Simulation summary

Sr2CoB2O6 in C2/m | r²SCAN+rVV10 (remark: not the ground state) | maximum spin magnetic moment on a single atom 2.648 μ_B
RhSeSO$_{8}$ in Cm, #8 | r²SCAN-L | maximum spin magnetic moment on a single atom 0.524 μ_B
Mn$_{2}$MgF$_{6}$ in R$\bar{3}$, #148 | TM | maximum spin magnetic moment on a single atom 4.567 μ_B
CoO (10$\bar{1}$0) in P6$_{3}$mc, #186, slab thickness = 4.7 Å | DFT (PBEsol) (remark: not the ground state) | maximum spin magnetic moment on a single atom 2.033 μ_B
SrH$_{4}$N$_{2}$ in Fddd, #70, Rb incorporated on the Sr sublattice (RbSr), 1 out of 4 | LAK | maximum spin magnetic moment on a single atom 0.122 μ_B
FeNaO$_{6}$I (11$\bar{2}$0) in P312, #149, slab thickness = 5.0 Å | DFT (PBEsol) | maximum spin magnetic moment on a single atom 2.593 μ_B
OsCoF$_{6}$ in R$\bar{3}$, #148 | PBEsol+SOC (remark: doubtful: the moment doesn't fit the electron count, so bands are partly filled on this k-mesh) | maximum spin magnetic moment on a single atom 2.600 μ_B | maximum absolute m$_{orb}$ over all atomic sites 0.193 μ_B
Al$_{7}$InP$_{5}$As$_{3}$ in Cm, #8, neutral Al vacancy defect (VAl) (site 7 of 7), 32-atom host supercell | optPBE-vdW (remark: doubtful: the cell, or its vacuum, may be too small for this result) | maximum spin magnetic moment on a single atom 0.213 μ_B
IrMnCl$_{6}$ in C2, #5, two-dimensional structure, 2-layer slab | HLE17 | maximum spin magnetic moment on a single atom 4.331 μ_B
cubic MgO$_{2}$, As incorporated on the Mg sublattice (AsMg), 1 out of 16 | rev-vdW-DF2 (remark: doubtful: the cell's symmetry or starting geometry may have kept it from a lower structure) | maximum spin magnetic moment on a single atom 0.062 μ_B
Mn$_{2}$La$_{3}$Sb$_{3}$O$_{14}$ in R$\bar{3}$m, #166 | r2SCAN meta-GGA | maximum spin magnetic moment on a single atom 4.533 μ_B
CrSCl in Pmmn | rVV10 | maximum spin magnetic moment on a single atom 2.811 μ_B